Simulation summary

AlN (aluminum nitride), nearest-neighbor V(N)–O(N) pair, charge +1, spin 1/2, about Cs symmetry, nucleus: Al with 3 N at 1.85 to 1.86 Å and 1 O at 1.90 Å, 3.19 Å from the atom with the most spin by DD-PBE0 on HSE06 geometries (remark: the isotropic part lacks core polarization) => ²⁷Al isotropic hyperfine coupling constant 11.6 MHz, axial part b of the aluminum-27 hyperfine interaction (A∥ = A_iso + 2b) 1.33 MHz
sapphire (Al₂O₃), Feᵢ, charge -1, spin 1/2, about C1 symmetry, nucleus: Al with 4 O at 1.79 to 2.04 Å and 1 Fe at 2.16 Å, 2.16 Å from the atom with the most spin by DD-PBE0 on HSE06 geometries (remark: this charge is never the stable one; the isotropic part lacks core polarization) => ²⁷Al isotropic hyperfine coupling constant -388 MHz, axial part b of the aluminum-27 hyperfine interaction (A∥ = A_iso + 2b) -10.9 MHz